Simulation summary

MACE-MPA-0 (machine-learned potential) run on trigonal CsKSbH (No. 156) finished: K_0 = 13 GPa
LAK run on orthorhombic WPt₂ (No. 71), at a pressure of 4 GPa finished: DOS near E_F (about ±0.2 eV) = 0.528 states/eV per atom, avg. Fermi velocity v_F = 5.865 10⁵ m/s